Computed values

Q: What does PBEsol ΔSCF on r2SCAN geometries give for the Mg_{B}-H_{i} associate in c-BN (charge -2, atom: Mg with 1 H at 1.58 Å, 4 N at 1.81 to 1.85 Å and 1 B at 2.26 Å, part of the defect) (remark: such values missed their lab check, which had only other elements; the frozen core may make Mg's shifts 10 to 20% too large)?
A: The Mg 2p core-level shift with respect to Mg_B in the -1 charge state is -0.78 eV.